| formula | space group | case | method | result |
|---|---|---|---|---|
| c-BN | - | (001)-plane biaxial strain: -1.6% | GFN1-xTB (tight binding) | total energy per atom referenced to zero strain 8.195 meV/atom; avg. in-plane stress (+ = tension) -14.27 GPa |
| Ge2BiSb3Te8 | Cm | -1.5% uniaxial strain along [010] | DFT (PBEsol) | total energy per atom referenced to zero strain 0.625 meV/atom; uniaxial stress σ (positive in tension) -0.456 GPa |
| RbAgCuBr₄ | P4₂/mmc | (100)-plane biaxial strain: -2% | PET-OMat-S (machine-learned potential) | total energy per atom referenced to zero strain 2.256 meV/atom; avg. in-plane stress (+ = tension) -0.500 GPa |
| Ca3Ag3PAs2 | P-6 | +1.2% biaxial strain in the (0001) plane | r2SCAN+D3(BJ)-ATM | total energy per atom referenced to zero strain 2.401 meV/atom; avg. in-plane stress (+ = tension) 1.534 GPa |
| Ga₂BAs₃ | P3m1 | (101̄0)-plane biaxial strain: +3.6% | PET-MAD-S 1.6 (machine-learned potential) | total energy per atom referenced to zero strain 27.50 meV/atom; avg. in-plane stress (+ = tension) 5.824 GPa |
| cubic SrTiO₃ | Pm3̄m | (001) in-plane biaxial strain of +1.5%, no out-of-plane cell relaxation | PET-OMAD-S (machine-learned potential) | total energy per atom referenced to zero strain 6.690 meV/atom; avg. in-plane stress (+ = tension) 5.857 GPa |
| rutile SnO₂ | P4₂/mnm | uniaxially strained by -1.5% along [001] | MACE-MPA-0 (machine-learned potential) | total energy per atom referenced to zero strain 2.368 meV/atom; uniaxial stress σ (positive in tension) -4.054 GPa |
| MoTe₂ | - | atomically thin sheet, uniaxially strained in-plane by +3%, normal to a shortest lattice vector | SevenNet-l3i5 (machine-learned potential) | total energy per atom referenced to zero strain 4.191 meV/atom; uniaxial stress as force per unit width (positive for tension) 1.231 N/m |